| Crystal | Symmetry | Case | Functional | Remark | Result |
|---|---|---|---|---|---|
| amorphous 3:1:2 indium-gallium-zinc oxide | - | O atom (bonded to 3 In; 2.15 Å from the defect) at an O vacancy (charge +2; the missing O was bonded to 1 In and 2 Zn; nearest metals Zn at 2.2 Å, In at 2.6 Å, Zn at 2.9 Å, Zn at 3.2 Å and In at 3.2 Å) | r²SCAN | such values missed their lab check; a learned potential made the glass | ¹⁷O quadrupole coupling constant (C_Q) 4.56 MHz; quadrupole asymmetry parameter η 0.83 |
| B in place of Al at the 180° domain wall on (11-20) in wurtzite AlN | - | the armchair inversion boundary, charge 0, one defect per 107 Å² of wall, wall moving held flat | HSE06 on r2SCAN+rVV10 geometries | not checked against measurements | E_a for the wall step through the defect, easier direction 1.983 eV; energy barrier for the domain wall to step through the defect in the harder direction 1.983 eV; overall energy barrier for the domain wall to pass the defect, easier direction 2.235 eV; largest overall uphill energy for the domain wall to get past the defect, harder of the two directions 2.235 eV; E_b of the pristine domain wall (same wall area) 2.017 eV |
| SiO2 on the basal planes of 4H-SiC | - | C atom (bonded to 1 C at 1.29 Å and 3 Si at 1.95 to 2.04 Å; bonded to the added C; 3.4 Å into the 4H-SiC from the interface at the C face (000-1) of 4H-SiC) at interstitial C (charge +2; 2.3 Å into the 4H-SiC from the interface at the C face (000-1) of 4H-SiC) in a stack | HSE06 ΔSCF | atoms' shifts narrowly missed their lab check; one small model of the interface | C 1s core-level shift (CLS) referenced to the average binding energy inside the 4H-SiC with the defect absent 3.01 eV |
| SiHI2(ads) → SiI2(ads) + H(ads) on Si-terminated tetragonal MoSi2(112) | - | - | rev-vdW-DF2 | this method missed its lab check | energy barrier for the surface reaction from the adsorbed initial state 0.51 eV |
| 1,3-dimethylimidazol-2-ylidene adsorbed on bare Cu(111) | - | coverage 1.14 per nm², intact | r2SCAN+rVV10 | - | net QTAIM charge of the adsorbate 0.11 e; Φ(with adsorbate) − Φ(without adsorbate) -2.06 eV |
| α-aluminum fluoride | - | B interstitial defect (B_{i}) | HSE | a lower state may be missing; the host's gap may be too narrow; this method missed its lab check | (3+/+) CTL above the VBM 5.21 eV; (3+/+) CTL below the CBM 5.33 eV; (+/0) CTL above the VBM 6.50 eV; (+/0) CTL below the CBM 4.04 eV; (0/-) CTL above the VBM 8.00 eV; (0/-) CTL below the CBM 2.53 eV |
| a-In2O3 | - | In atom (bonded to 6 O; 2.81 Å from the defect) at an O vacancy (charge +2; the missing O was bonded to 4 In; nearest metals In at 1.9 Å, In at 2.3 Å, In at 2.6 Å, In at 2.8 Å and In at 3.0 Å) | r²SCAN | such values missed their lab check, which had only other elements; a learned potential made the glass | ¹¹⁵In quadrupole coupling C_Q (eQV_zz/h) -195 MHz; quadrupole asymmetry parameter η 0.69 |
| fluorinated ZnO(10-10) (wurtzite, rearranged, with F) following O → 2 F substitution at 0.7 sites/nm² | - | 1.34 nm² cell | r2SCAN+rVV10 | a rebuilt layer, which a real surface needn't reach | surface-modification-induced change in vacuum level relative to the electrostatic potential at the slab center -0.17 eV |
| dipolar dissociation (DD) channel e⁻ + CoOCl → Cl⁻ + [CoO]⁺ + e⁻ (gas phase) | - | - | r2SCAN-D4//ωB97X-D3(BJ) | not checked against measurements | thermochemical reaction threshold ΔE(0 K) 9.33 eV |
| a-Si3N4 with 4.3 NH2/nm² and 4.3 NH/nm² | - | reaction N-H* + SnCl4 → N-SnCl3* + HCl, 1.16 nm² cell, gas at 10 Pa | transition-state theory on optB88-vdW//r2SCAN+rVV10 | not checked against measurements; its edge-sharing tetrahedra may be unusually reactive; one patch of a glass that a learned potential made; the slab has a lower form | Arrhenius activation energy for desorption of the gaseous product at 250 °C 0.36 eV; log10(k_des/s⁻¹) of the gaseous product at 250 °C 11.3 |
| NiAl | Pm-3m | interstitial O, most stable site, O taken from O2 gas | RPBE on rescaled r2SCAN geometries | not checked against measurements | dissolution energy neglecting zero-point vibrations -0.25 eV; energy of dissolution (r2SCAN ZPVE included) -0.20 eV |
| reaction Ti(N(CH3)2)Cl* → Ti(N(CH3)2)* + Cl* on Al-terminated Al3Ti(110) | - | - | RPBE//rev-vdW-DF2 | the program warned about an electronic state; the top lies below the separated reactants or products | energy barrier for the surface reaction from the adsorbed initial state 0.84 eV |